Calculated properties

| formula | symmetry | theory | magnetic moment [μ_B/atom] |
|---|---|---|---|
| Ta2Be | I4/mcm, tetragonal | r²SCAN | 0.00 |